Calculated properties

Pb on Sn's site in free-standing monolayer 1T-SnSe2 was studied in HSE06 (remark: such sites, shapes and spins missed their lab check), where its total spin magnetisation (q = +2) equals 0.0 Bohr magnetons, its nearest-neighbor Pb–Se distance in charge state +2 equals 2.68 Å, its Bader partial charge on the Pb atom, cell charge +2 equals 1.06 e, its total spin magnetisation (q = +1) equals 1 Bohr magnetons, its nearest-neighbor Pb–Se distance in charge state +1 equals 2.83 Å and its Bader partial charge on the Pb atom, cell charge +1 equals 0.98 e. trisilylamine adsorbed on bare β-Si3N4(0001) (undissociated, 0.67 molecules/nm²) was studied in r2SCAN+rVV10 (remark: the surface is metastable, as it has a lower form; at best metastable, as a reacted form is lower in r2SCAN+rVV10), where its sum of the net atomic Bader charges over the adsorbate equals -0.06 e and its ΔE_vac on adsorption equals -0.99 eV. A C atom (in C4H12NOSi; bonded to 3 H and C; one of 3 alike) of the adsorbed product of the step O-SiH2(NHtBu)* + OH → O-SiH(NHtBu)(OH)* + H (earlier: SiH2(NHtBu)2 binds at O-H and loses NHtBu as tBuNH2) on (101) face of alpha-cristobalite SiO2 carrying 4.9 hydroxyls per square nanometre as single silanols (surface concentration Γ = 0.61 nm⁻²) was studied in r2SCAN on r2SCAN+rVV10 geometries (remark: the product may have lower forms), where its Q_Bader of C (ground state) equals -0.03 e, its Q_Bader of C (final state, incl. core-hole charge) equals -1.08 e, its increase in the adsorbate's Bader electron population with the core hole (an overestimate of the charge transfer) equals 0.07 and its range of initial-state C 1s core-level shifts among like atoms (max − min) equals 0.16 eV. a single Co adatom at an A step (with a square microfacet) of Pd(111) was studied in transition-state theory on RPBE with PBEsol's prefactor (remark: the same calculation in r2SCAN+rVV10 missed its lab check on barriers; the adatom is metastable, as it's lower once it enters or rearranges the surface; the slab's magnetism may be an artefact; the prefactor is assumed, and may be tenfold off; only a scale, as the barrier is under 3 kT), where its exchange rate per path for step descent at 250 °C equals 2.8e+11 s⁻¹ and its exchange rate per path for step descent at 400 °C equals 4.7e+11 s⁻¹. Within ωB97X-D3(BJ), gaseous SnH2 is found to have a molecular dipole moment of 0.59 D. An In atom (bonded to 5 O and 1 H; to 6 O without the defect; 2.02 Å from the defect) at an O vacancy holding one H (charge +1; as H on metal; the missing O was bonded to 1 In, 1 Ga and 1 Zn; nearest metals Ga at 1.7 Å, In at 2.0 Å, Zn at 3.2 Å, Ga at 3.2 Å and In at 3.7 Å) in non-crystalline In–Ga–Zn oxide with [In]:[Ga]:[Zn] = 3:2:1 was studied in r2SCAN (remark: such values missed their lab check, which had only other elements; a learned potential made the glass; includes a lasting rearrangement of the glass), where its quadrupole coupling constant C_Q of ¹¹⁵In equals 223 MHz and its quadrupole asymmetry parameter η equals 0.26. the reaction Si3H8* → SiH3SiH2* + SiH3* on Si-terminated CoSi2(111) precovered with 2.7 Me-amd per nm² (1.49 nm² cell, Me-amd: N,N'-dimethylacetamidinate) was studied in rev-vdW-DF2 (remark: this method missed its lab check on clean surfaces' barriers; the layer has a lower arrangement that the search missed; the barrier may be too high, as the path starts above the reactants' lowest state; the layer rearranges into a higher form than its reference, and a lower one may exist), where its activation energy from the adsorbed reactant equals 1.24 eV and its TS energy vs. gas-phase reactant equals 0.74 eV. Within G0W0@ωB97X-D3(BJ)//ωB97X-D3(BJ), gaseous BCl2(NMe2) (name: dichloro(dimethylamino)borane) is found to have an ionization energy of occupied level 13, counted from the highest, degenerate levels grouped of 17.8 eV.